MACE-MPA-0 (machine-learned potential) gives a substitutional Sb impurity at the Si site in low cristobalite (SiO2) (substituted fraction x = 1/8) a substitution energy E_sub of 5.9 eV.

WC gives P substituting for N (next to 6 Mo) in WMo3N4 (P-3m1) (1 in 16) (remark: doubtful: it includes the strain energy of another functional's geometry) a substitution energy E_sub of 2.3 eV.

rev-vdW-DF2 gives a substitutional Bi impurity at the Ti site in TiMoS2Te2 (P3m1) (substituted fraction x = 1/4) a substitution energy E_sub of 3.8 eV.

LAK predicts that a substitutional Sn impurity at the Al site (10-fold site) in PtCuAl4 (R-3m) (substituted fraction x = 1/16) (remark: doubtful: it includes the strain energy of another functional's geometry) has a substitution energy E_sub of 0.7 eV.

SevenNet-l3i5 (machine-learned potential) gives a substitutional Nb impurity at the W site (next to 6 Se) in W2Se3Te (P3m1) (substituted fraction x = 1/8) (remark: doubtful: it includes the strain energy of another functional's geometry) a substitution energy E_sub of -0.7 eV.

DFT-PBEsol gives a substitutional N impurity at the O site (site 2 of 3) in BaTiO3 (Pmm2) (+0.8% biaxial strain in the (100) plane, 1/24 doping) a substitution energy E_sub of 5.2 eV.

DFT-PBE predicts that a substitutional Al impurity at the Ge site in GeSiO4 (P-421m) (substituted fraction x = 1/4) (remark: doubtful: it includes the strain energy of another functional's geometry) has a substitution energy E_sub of -2.6 eV.

DFT (LDA) predicts that a substitutional vanadium impurity at the Sn site in SnGeO4 (Cmmm) (substituted fraction x = 1/4) (remark: doubtful: it includes the strain energy of another functional's geometry) has a substitution energy E_sub of -2.3 eV.

DFT-PBE predicts that a substitutional Zn impurity at the Hg site in MgPtHgSi (P63mc) (substituted fraction x = 1/8) has a substitution energy E_sub of -0.7 eV.

DFT-PBE predicts that a substitutional B impurity at the C site (next to 2 Hf and 4 Ta) in HfTa3C4 (Pm-3m) (substituted fraction x = 1/16) has a substitution energy E_sub of 0.3 eV.

DFT-PBEsol predicts that a substitutional Ga impurity at the Sb site (6-fold site) in CaSb2 (P21/m) (substituted fraction x = 1/16) has a substitution energy E_sub of 0.4 eV.

DFT-PBEsol predicts that W substituting for Ta in TaNbN (P3m1) (1 in 9) has a substitution energy E_sub of 1.4 eV.

rSCAN gives O substituting for N in Hf3AlN (Cmcm) (1 in 6) (remark: doubtful: it includes the strain energy of another functional's geometry) a substitution energy E_sub of -1.3 eV.

r2SCAN+rVV10 predicts that a substitutional Sb impurity at the Sn site in 2H-SnS2 (P-3m1) (-1.6% biaxial strain in the (0001) plane, 1/18 doping) has a substitution energy E_sub of 1.3 eV.

DFT-PBE predicts that a substitutional P impurity at the Ge site in Ti2Pt2GeSi (P-4m2) (substituted fraction x = 1/4) has a substitution energy E_sub of 0.7 eV.

revPBE+D3(BJ) gives a substitutional Sb impurity at the Se site in KNaSe (F-43m) (substituted fraction x = 1/8) (remark: doubtful: it includes the strain energy of another functional's geometry) a substitution energy E_sub of 3.2 eV.

DFT-PBEsol predicts that a substitutional Zn impurity at the Ga site in Zr3Nb2Ga3 (P63/mcm) (substituted fraction x = 1/12) has a substitution energy E_sub of 1.1 eV.

DFT-r2SCAN gives a substitutional Ag impurity at the Zn site (site 5 of 5) in Mg2Zn5O7 (R3m) (substituted fraction x = 1/15) a substitution energy E_sub of 4.1 eV.

SevenNet-l3i5 (machine-learned potential) gives Cl substituting for O (site 3 of 3) in GeSn3O8 (Immm) (1 in 16) a substitution energy E_sub of 3.0 eV.

SevenNet-l3i5+D3(BJ) (machine-learned potential) predicts that a substitutional Sb impurity at the S site (site 1 of 4) in W3MoS8 (Pmm2) (substituted fraction x = 1/16) has a substitution energy E_sub of 2.2 eV.

PBE+D3 gives a substitutional I impurity at the Te site (site 2 of 3) in Hg2Zn4Se3Te3 (P3m1) (substituted fraction x = 1/9) (remark: doubtful: it includes the strain energy of another functional's geometry) a substitution energy E_sub of 0.4 eV.

SevenNet-l3i5 (machine-learned potential) gives a substitutional Cl impurity at the O site in MgO (R-3m) (-2.4% biaxial strain in the (111) plane, 1/16 doping) a substitution energy E_sub of 6.4 eV.

SevenNet-l3i5 (machine-learned potential) gives a substitutional Te impurity at the S site in AgBiS (Pnma) (substituted fraction x = 1/8) (remark: doubtful: it relaxed to a cell whose proportions differ from the given one's by over 8%) a substitution energy E_sub of 0.2 eV.

LAK predicts that P substituting for Sn in Ge7Sn (P3m1) (1 in 4) (remark: doubtful: it includes the strain energy of another functional's geometry) has a substitution energy E_sub of 0.3 eV.